Formula & Symmetry & Case & Method & Remark & Result \\
\hline
4H-SiC & P63mc & interstitial B, 4H polytype, charge +3, C3v symmetry, local vibrational mode: the 2nd highest of 2, 2-fold degenerate, in a phonon gap & r2SCAN meta-GGA & its lab check passed, but had no case like this & change in harmonic wavenumber when the defect's boron-11 atom is replaced by boron-10 8.1 1/cm \\
diamond cubic Si & Fd$\bar{3}$m & $\mathrm{C_{Si}}$–$\mathrm{H_{i}}$ pair, charge -1, C3v symmetry, local vibrational mode: the 2nd highest of 4, a bend or wag of H across its bond to C, 2-fold degenerate & r2SCAN meta-GGA & - & Δω$_{harm}$ (¹²C→¹³C at defect C) -2.9 1/cm \\
quartz (SiO$_2$) & P3$_2$21 & $\mathrm{C_{Si}}$–$\mathrm{Li_{i}}$ pair, charge -1, C1 symmetry, local vibrational mode: the highest of 3, mainly a stretch of O-C & r2SCAN meta-GGA & its lab check passed, but had no case like this & Δω$_{harm}$ (¹²C→¹³C at defect C) -15.8 1/cm; harmonic wavenumber shift Δν for ¹⁸O-for-¹⁶O substitution at one oxygen atom 1.33 Å from the defect's carbon -31.6 1/cm \\
monoclinic HfO2 & P21/c & Zr on Hf's site next to interstitial H, charge -1, C1 symmetry, local vibrational mode: the 2nd highest of 3 & r2SCAN meta-GGA & - & H→D isotope shift of the defect's harmonic vibrational frequency -395.4 1/cm; harmonic isotopic frequency ratio ω_H/ω$_D$ (D substituted for the H atom of the defect) 1.394 \\
beta-Ga$_2$O$_3$ & - & $\mathrm{Be_{Ga}}$–$\mathrm{C_{O}}$ pair, charge +3, at a 6-fold site of Ga and a 4-fold site of O, C1 but nearly Cs symmetry, local vibrational mode: the 2nd highest of 3 & r2SCAN meta-GGA & its lab check passed, but had no case like this & Δω$_{harm}$ (¹²C→¹³C at defect C) -26.4 1/cm \\
wurtzite GaN & P63mc & B on Ga's site next to Mg on Ga's site, charge -1, C1 symmetry, local vibrational mode: the 5th highest of 8, in a phonon gap & r2SCAN meta-GGA & its lab check passed, but had no case like this & change in harmonic wavenumber when the defect's boron-11 atom is replaced by boron-10 6.8 1/cm \\
corundum (Al$_2$O$_3$) & - & $\mathrm{N_{O}}$–$\mathrm{v_{Al}}$ pair, charge +4, C1 symmetry, local vibrational mode: the 2nd highest of 3, mainly a stretch of O-N & r2SCAN meta-GGA & its lab check passed, but had no case like this & isotopic shift in harmonic frequency on replacing the defect's ¹⁴N with ¹⁵N -26.3 1/cm; harmonic wavenumber shift Δν for ¹⁸O-for-¹⁶O substitution at one oxygen atom 1.28 Å from the defect's nitrogen -15.2 1/cm \\